With transition-state theory on rev-vdW-DF2//r2SCAN+rVV10, we obtain for the reaction MoCl5 → MoCl4* + Cl* at a full inhibitor layer of butylphosphonic acid (bound by BuPO3H2 → PC4H10O3* + ½ H2; 5.9 per nm²), less one molecule per cell, on bare (110) face of molybdenum (lateral cell area 1.54 nm², under 10 Pa of gas) (remark: not checked against measurements; a product has no bond to the surface, and might desorb; an unconfirmed saddle; each molecule is taken to wait as the bound ion; the inhibitors move aside, over an unknown barrier; the reference layer relaxed to a lower form; with estimated vibrations) a log10(k_−1/s⁻¹) for the reverse step at 400 °C of 5.0.